First-principles data

perovskite MgGeO$_3$ | r²SCAN | shear modulus: 128 GPa | Young's modulus: 322 GPa
Cu$_6$InO$_8$ (space group Fm$\bar{3}$m) | r2SCAN+U | shear modulus: 44 GPa | Young's modulus: 119 GPa